Calculated properties

Compound & Case & Functional & Remark & Result \\
\hline
the aqueous cleavage of the Si-C bond of Si(CH3)(OH)2-CH3 (a cluster model of a low-k organosilicate) by HF & 3 further explicit waters, etchant at 1 mol/L, dissociative path & ωB97M-V/SMD//B3LYP-D4 & this method missed its lab check; no saddle was found, so a constrained structure stands in for it & Gibbs free energy of TS2 (Si–F bond formation and 2 H transfers) relative to the separated reactants at 25 °C 121.5 kJ/mol \\
cleavage of the Ga–P bond by HCl in water for the GaCl2(H2O)-PH2 cluster model of GaP & with 3 extra waters treated explicitly, 1 mol L⁻¹ preassembled etchant, metal first coordinates the incoming group & ωB97M-V/C-PCM//B3LYP-D4 & this method missed its lab check; the vibrations don't confirm a saddle; includes the metal's uptake of water; the metal may hold too few waters & Gibbs energy at 25 °C of the second transition state, where the gallium–chlorine bond forms, referenced to infinitely separated reactants 4.1 kJ/mol \\
aqueous cleavage of the Si-O bond of Si-OH at a bridgehead of the cage Si(OSiH2O)3SiH (a cluster model of SiO2) by H3PO4 & associative pathway, 3 additional explicit waters, etchant concentration 1 mol/L & ωB97M-V/SMD//B3LYP-D4 & this method missed its lab check; in ωB97M-V/SMD it lies below a neighboring minimum, so is no barrier from that side & G(TS2) − G(separated reactants) for H transfer at 25 °C 61.2 kJ/mol \\
the aqueous cleavage of the Si-Si bond of SiH3-SiH3 (a cluster model of silicon) by F⁻ & no further explicit waters, etchant at 1 mol/L, associative path & PBE0-D3(BJ)/SMD//B3LYP-D4 & this method missed its lab check; no saddle was found, so a constrained structure stands in for it; in ωB97M-V/SMD it lies below a neighboring minimum, so is no barrier from that side; with so few waters the separated reactants lie too high, so the etchant seems too reactive & free energy of the second transition state (Si–Si bond breaking) with respect to the isolated reactants at 25 °C 18.9 kJ/mol \\